{"compound": "Sc₄GeO₈", "space_group": "C2/m", "method": "PBEsol", "density [g/cc]": 4.088, "average nearest-neighbor distance [Å]": 1.969, "a-axis lattice constant [Å]": 12.16, "unit-cell parameter b [Å]": 3.091, "cell length c [Å]": 9.891, "∠(a, c) of the conventional cell [deg]": 123.8}
{"compound": "ordered W₀.₅Mo₀.₅BiI", "space_group": "P6̄m2", "method": "rev-vdW-DF2", "density [g/cc]": 10.24, "average nearest-neighbor distance [Å]": 2.858, "a-axis lattice constant [Å]": 3.428, "cell length c [Å]": 15.16, "average nearest-neighbor distance at the 3-coordinate Bi site [Å]": 2.899}
{"compound": "BiGaO3", "space_group": "R-3c", "method": "PBE", "density [g/cc]": 8.987, "average nearest-neighbor distance [Å]": 2.080, "a-axis lattice constant [Å]": 5.596, "cell length c [Å]": 13.36, "average nearest-neighbor distance at the 3-coordinate Bi site [Å]": 2.354}
{"compound": "Ti2SSe3", "space_group": "P3m1", "method": "PBE+D3(BJ)", "density [g/cc]": 5.066, "average nearest-neighbor distance [Å]": 2.495, "a-axis lattice constant [Å]": 3.446, "cell length c [Å]": 11.63, "average nearest-neighbor distance at the 6-coordinate Ti site [Å]": 2.508}
{"compound": "Co₂Sr₃S₅Cl₂", "space_group": "I4/mmm", "method": "rev-vdW-DF2", "density [g/cc]": 4.020, "average nearest-neighbor distance [Å]": 2.545, "a-axis lattice constant [Å]": 4.276, "cell length c [Å]": 27.64, "average nearest-neighbor distance at the 2-coordinate S site [Å]": 2.221}
{"compound": "MoVC₂", "space_group": "P4/mmm", "method": "PBE", "density [g/cc]": 7.262, "average nearest-neighbor distance [Å]": 2.134, "a-axis lattice constant [Å]": 3.026, "cell length c [Å]": 4.269, "average nearest-neighbor distance at the 6-coordinate V site [Å]": 2.138}
{"compound": "Ag₃SCl", "space_group": "R3", "method": "r²SCAN", "density [g/cc]": 6.024, "average nearest-neighbor distance [Å]": 2.544, "a-axis lattice constant [Å]": 6.619, "cell length c [Å]": 8.523, "average nearest-neighbor distance at the 6-coordinate Cl site [Å]": 2.980}
{"compound": "Sc2O2Te", "space_group": "I4/mmm", "method": "PBE", "density [g/cc]": 5.046, "average nearest-neighbor distance [Å]": 2.342, "a-axis lattice constant [Å]": 3.727, "cell length c [Å]": 11.82, "average nearest-neighbor distance at the 22-coordinate Te site [Å]": 3.504}